Computed values

[GGA-PBE] NaLiMn2O4 (P2/m): net spin moment = 1.00 μB/atom
[GGA-PBEsol] orthorhombic BC2N (P222_1), -2.4% biaxial strain in the (010) plane, other dimensions held: lowest optical-branch frequency at the BZ center (negative for an imaginary mode) = 698.0 cm^-1, average high-frequency dielectric constant = 5.600
[HSE06@PBE] wurtzite SiGe (P63mc): calculated E_g^dir = 0.969 eV
[r2SCAN+rVV10] tetragonal VMgPCl (P4/mmm), -2.25% biaxial strain in the (001) plane: calculated bandgap energy = 0.00 eV
[vdW-DF-C09] trigonal SiTe2 (P-3m1), on the lattice of VTe2 (remark: without LO-TO splitting): highest phonon wavenumber at q = 0 (without LO–TO splitting) = 282 cm^-1
[MACE-MPA-0 (machine-learned potential)] Zn4Bi3Sb (P-6m2): Voigt–Reuss–Hill shear modulus = 8.85 GPa, Young's modulus E in the Hill approximation = 25.07 GPa, elastic modulus C11 = 56.29 GPa, elastic modulus C12 = 45.71 GPa, elastic modulus C13 = 45.04 GPa, elastic modulus C33 = 67.24 GPa
[GGA-PBEsol] tetragonal Zr2PbBaO6 (I4mm), +1.6% biaxial strain in the (001) plane: strain component in the direction normal to (001) = -1.039 %
[GGA-PBEsol] cubic Zn2ScAu (Fm-3m): mean atomic volume = 15.8 Å³/atom
[GFN1-xTB (tight binding)] orthorhombic Sn3Si5 (Cmm2), +2% uniaxial strain along [100]: ΔE vs. the undeformed cell = 3.569 meV per atom, axial stress under uniaxial loading (tensile positive) = 2.411 GPa
[GGA-PBE] rhombohedral Ga2NP (R3m): mean atomic volume = 16.2 Å³/atom
[r²SCAN] tetragonal ZnGeO2 (P4/nmm): mean atomic volume = 14.7 Å³/atom
[GGA-PBEsol] monoclinic Mg2GeO2Se2 (Cm), -3% uniaxial strain along [010]: a = 10.87 Å, b = 8.933 Å, lattice parameter c = 5.618 Å, crystallographic density D_x = 3.789 g/cm³, mean nearest-neighbour distance = 1.998 Å, shortest Mg–X distance (X in the first shell) = 1.892 Å
[GGA-PBEsol] cubic Ca3AsSb (Pm-3m), +2.4% uniaxial strain along [110], other dimensions held: ΔE vs. the undeformed cell = 3.749 meV per atom, axial stress under uniaxial loading (tensile positive) = 1.605 GPa
[PET-OMAD-S (machine-learned potential)] B2 IrAl (Pm-3m): mean atomic volume = 13.4 Å³/atom
[rev-vdW-DF2] MoAg (Pmma): mean atomic volume = 16.4 Å³/atom
[MEAM (force field)] rhombohedral Ni6CoMn (R-3m), at 4 GPa: mean atomic volume = 11.0 Å³/atom